[B3PW91] ordered BaLaCuSe1.5S1.5 (Pm, monoclinic): calculated band gap = 2.1 eV
[r2SCAN] LaNiBi2 (P4/nmm, tetragonal): calculated band gap = 0.0 eV
[mBEEF] FePb2C6As6 (P-31m, trigonal): calculated band gap = 0.0 eV
[SCAN] C2H5O3Re (P2_1/c, monoclinic): calculated band gap = 4.1 eV
[r2SCAN] Ti5In2 (C2/m, monoclinic): calculated band gap = 0.0 eV
[HSE12s] Co5B2 (C2/c, monoclinic) (remark: doubtful: the cell isn't fully relaxed): calculated band gap = 0.0 eV
[DD-PBE0] KH2OCl (Pmma): calculated band gap = 9.1 eV
[GFN1-xTB (tight binding)] WMo3S6Se2 (Imm2), +1.8% shear strain between [001] and [100] (remark: doubtful: it relaxed to a cell whose proportions differ from the given one's by over 8%): calculated band gap = 0.7 eV
[PBEsol] CoPd (P3m1, trigonal): calculated band gap = 0.0 eV; vs experiment: Pd0.5Co0.5 (alloy): band gap 0 eV (metallic, no gap)
[LDA] HfScIr2 (P4_2/mmc, tetragonal): calculated band gap = 0.0 eV
[LDA] beta-SnS (Cmcm), +1.6% uniaxial strain along [010], other dimensions held (remark: doubtful: the gap is so narrow that the bands may be crossed or inverted): calculated band gap = 0.1 eV; vs experiment: unstrained SnS (phase not stated): band gap 1.1 eV (indirect, bulk)
[r2SCAN] Pb7SnSe8 (Fm-3m, cubic): calculated band gap = 0.2 eV